Computed values

Compound & System & Functional & Remark & log10 of the relative uptake rate on Ru(0001) versus HfO$_2$ at 150 °C & log10 of the relative uptake rate on Ru(0001) versus HfO$_2$ at 250 °C & log10 of the relative uptake rate on Ru(0001) versus HfO$_2$ at 350 °C \\
\hline
bare Ru(0001) vs. a-HfO$_2$ (6.7 OH/nm²) & initial uptake of (cyclopentadienyl)tris(dimethylamido)hafnium after the inhibitor butanal (100 Pa; a layer with a one-molecule gap in each cell wherever it stays), precursor pressure of 10 Pa & transition-state theory on rev-vdW-DF2//r2SCAN+rVV10 (no better than guessing on published processes) & this method missed its lab check on sticking probabilities; first steps on ideal surfaces, not a film's selectivity; one patch of a glass that a learned potential made; this approach missed its lab check on selectivity; uptake on HfO2 is rough; uptake on Ru(0001) may be too high & -6.5 & -7.3 & -7.5 \\